DFT results

GdSnS (No. 129) / PBEsol+SOC / density of states within about 0.2 eV of the Fermi level: 0.447 states/eV per atom / largest spin moment on one atom: 6.732 μB / largest orbital moment on one atom, in size: 0.049 μB
VNb2Rh3 (No. 123), fixed TaNb2Rh3 cell / r2SCAN / density of states within about 0.2 eV of the Fermi level: 0.964 states/eV per atom
Cr4Ru (No. 87), (001) biaxial strain, ε = +1% / PBEsol / density of states within about 0.2 eV of the Fermi level: 1.156 states/eV per atom / energy relative to the unstrained cell: 3.692 meV/atom / mean in-plane stress, positive in tension: 5.018 GPa
CuSn3O4 (No. 38), fixed CdSn3O4 cell / r2SCAN+rVV10 / density of states within about 0.2 eV of the Fermi level: 0.242 states/eV per atom
YNiP (P63/mmc) / TPSS / density of states within about 0.2 eV of the Fermi level: 0.476 states/eV per atom
LiMoOsAl (No. 216) / MS0 / density of states within about 0.2 eV of the Fermi level: 0.105 states/eV per atom
HfMoP (No. 189) / PBEsol / density of states within about 0.2 eV of the Fermi level: 0.391 states/eV per atom
ZrHgTe2 (No. 166), fixed ZrHgSe2 cell / LDA / density of states within about 0.2 eV of the Fermi level: 0.285 states/eV per atom / mean Fermi velocity: 5.801 10⁵ m/s
HfTiCu (I4mm) / PBEsol / density of states within about 0.2 eV of the Fermi level: 0.606 states/eV per atom / mean Fermi velocity: 3.379 10⁵ m/s / shear modulus (Hill average): 59.30 GPa / Young's modulus (Hill average): 154.9 GPa / elastic constant C11: 211.1 GPa / elastic constant C12: 80.13 GPa
Zn3AgCu2 (No. 123) / HISS+SOC (remark: doubtful: it relaxed to a cell whose proportions differ from the given one's by over 8%) / density of states within about 0.2 eV of the Fermi level: 0.213 states/eV per atom
Ti2NbTe2 (I4/mmm) / r2SCAN+D3(BJ) / density of states within about 0.2 eV of the Fermi level: 0.532 states/eV per atom / shear modulus (Hill average): 37.10 GPa / Young's modulus (Hill average): 92.13 GPa / elastic constant C11: 173.9 GPa / elastic constant C12: 83.90 GPa / elastic constant C13: 13.19 GPa
Pt4Pd3Si (I4/mmm), +3.38% shear strain between [110] and [001] / r2SCAN+SOC / density of states within about 0.2 eV of the Fermi level: 0.898 states/eV per atom
CoNi2InSb (No. 156) / r2SCAN / density of states within about 0.2 eV of the Fermi level: 0.731 states/eV per atom / Drude plasma energy (mean over directions): 4.634 eV / Drude plasma energy (in the basal plane): 5.350 eV / Drude plasma energy (along c): 2.680 eV / resistivity times mean free path, ρλ (mean over directions): 9.784 10⁻¹⁶ Ω m² / resistivity times mean free path, ρλ (in the basal plane): 7.457 10⁻¹⁶ Ω m²
Ge7C (Cm) / LDA / density of states within about 0.2 eV of the Fermi level: 0.109 states/eV per atom
VTaP2 (P-3m1), on the lattice of VWP2 / HSE06 / density of states within about 0.2 eV of the Fermi level: 0.312 states/eV per atom
SnGeSi (P-3m1), +5.4% shear strain between [11-20] and [1-100] / vdW-DF3-opt2 / density of states within about 0.2 eV of the Fermi level: 0.064 states/eV per atom
Sc2Rh4ZnGa (P4/mmm) / HSE06 / density of states within about 0.2 eV of the Fermi level: 0.250 states/eV per atom
Zr2VN3 (Immm) / PBEsol+SOC / density of states within about 0.2 eV of the Fermi level: 0.508 states/eV per atom / largest spin moment on one atom: 1.373 μB / largest orbital moment on one atom, in size: 0.027 μB
TiIr (P4/mmm) / GAM / density of states within about 0.2 eV of the Fermi level: 0.995 states/eV per atom / mean Fermi velocity: 4.068 10⁵ m/s
Ag2CuIn (No. 47) / HISS / density of states within about 0.2 eV of the Fermi level: 0.218 states/eV per atom / mean Fermi velocity: 14.57 10⁵ m/s
Nb3Ru (Fm-3m), at 10 GPa / SCAN / density of states within about 0.2 eV of the Fermi level: 0.526 states/eV per atom / mean Fermi velocity: 5.805 10⁵ m/s
rhodium monophosphide (No. 62) / rMGGAC / density of states within about 0.2 eV of the Fermi level: 0.398 states/eV per atom
ZrVSi (No. 129) / HISS+SOC / density of states within about 0.2 eV of the Fermi level: 0.317 states/eV per atom
Hf4AuZn (No. 65) / HSE06 / density of states within about 0.2 eV of the Fermi level: 0.408 states/eV per atom
Sc4PdAg (No. 65) / r2SCAN+SOC / density of states within about 0.2 eV of the Fermi level: 1.498 states/eV per atom
YPd2Sn (Fm-3m), at 7.5 GPa / SOGGA / density of states within about 0.2 eV of the Fermi level: 0.495 states/eV per atom / mean Fermi velocity: 4.975 10⁵ m/s
LuCoPO (P4/nmm), -0.75% biaxial strain in the (001) plane / PBEsol / density of states within about 0.2 eV of the Fermi level: 0.330 states/eV per atom / spin polarisation near the Fermi level: 29.59 % / largest spin moment on one atom: 0.394 μB / energy relative to the unstrained cell: 1.255 meV/atom / mean in-plane stress, positive in tension: -1.973 GPa
yttrium diboride (No. 139) / PBEsol / density of states within about 0.2 eV of the Fermi level: 0.565 states/eV per atom / mean Fermi velocity: 5.352 10⁵ m/s
B2 ruthenium aluminide, under uniaxial strain of -3.6% in the [001] direction / r2SCAN / density of states within about 0.2 eV of the Fermi level: 0.724 states/eV per atom / mean Fermi velocity: 5.991 10⁵ m/s / Drude plasma energy (mean over directions): 8.124 eV / Drude plasma energy (in the basal plane): 8.046 eV / Drude plasma energy (along c): 8.280 eV / resistivity times mean free path, ρλ (mean over directions): 5.574 10⁻¹⁶ Ω m²
CaLaPdAu (F-43m) / r2SCAN / density of states within about 0.2 eV of the Fermi level: 0.592 states/eV per atom / mean Fermi velocity: 5.934 10⁵ m/s / Drude plasma energy (mean over directions): 4.861 eV / resistivity times mean free path, ρλ (mean over directions): 12.86 10⁻¹⁶ Ω m²
Pb2C (No. 119) / r2SCAN (remark: doubtful) / density of states within about 0.2 eV of the Fermi level: 0.440 states/eV per atom
Mn2FeSn3 (No. 65) / r2SCAN / density of states within about 0.2 eV of the Fermi level: 0.582 states/eV per atom / spin polarisation near the Fermi level: -8.25 % / largest spin moment on one atom: 3.452 μB